Simulation summary

| Formula | Space group | System | Functional | Remark | Result |
|---|---|---|---|---|---|
| AuAl2 | Fm-3m | Ru migration by the vacancy mechanism, on Al's site, paired with a vacancy of Al | RPBE on r²SCAN geometries | not checked against measurements; an upper bound; activation energies built on it missed their lab check | migration barrier (in all three dimensions) 2.35 eV; top of the highest hop in which the guest moves (above the lowest guest-vacancy pair) 1.97 eV |
| diffusion of the interstitial N along the Σ9 (221)[1-10] symmetric tilt grain boundary in CsCl-type RuAl | - | - | DFT (r2SCAN) | not checked against measurements | migration barrier (along [1-10]) 1.48 eV; migration barrier (along [11-4]) 2.04 eV; migration barrier in the easiest direction minus the bulk's -0.50 eV; migration barrier in the easiest direction minus the bulk's, plus the segregation energy -1.14 eV |
| HfC | Fm-3m | Cd migration by the interstitial mechanism | PBEsol on r²SCAN geometries | not checked against measurements | migration barrier (in all three dimensions) 3.25 eV; solution energy at the highest saddle (against bulk Cd) 12.16 eV; energy of the true interstitial above the lowest form, where it takes a host atom's site 1.97 eV; migration barrier as a true interstitial, never resting on a host atom's site 1.29 eV |
| diffusion of the pair of substitutional Mo and a vacancy on Al sites along the Σ3 (111)[1-10] symmetric tilt grain boundary in CsCl-type IrAl | - | - | RPBE | not checked against measurements | migration barrier (along [1-10]) 1.85 eV; migration barrier (along [11-2]) 1.85 eV |
| diffusion of the interstitial F in bulk tetragonal MoSi2 | - | - | RPBE | the same calculation in r2SCAN missed its lab check | migration barrier 0.29 eV |
| rutile GeO2 | P42/mnm | V migration by the interstitial mechanism, path: the lowest for long-range travel along one line, charge +3 | DFT (r2SCAN) | not checked against measurements | migration barrier 0.74 eV; migration volume (positive if pressure raises the barrier) 1.0 Å³ |
| dititanium nitride | P42/mnm, tetragonal | Cr diffusing by the vacancy mechanism, substitutional on the Ti site, paired with V_Ti | optB86b-vdW on r²SCAN geometries | not checked against measurements; activation energies built on it missed their lab check | migration barrier (within the (001) plane) 2.61 eV; upper bound on the migration barrier (in all three dimensions) 2.61 eV; top of the highest hop in which the guest moves (above the lowest guest-vacancy pair) 2.61 eV |
| rhodium aluminide | Pm-3m, cubic | Ta diffusing by the vacancy mechanism, substitutional on the Rh site, paired with V_Rh | DFT (r2SCAN) | not checked against measurements; an upper bound; activation energies built on it missed their lab check | migration barrier (in all three dimensions) 3.69 eV; top of the highest hop in which the guest moves (above the lowest guest-vacancy pair) 3.00 eV |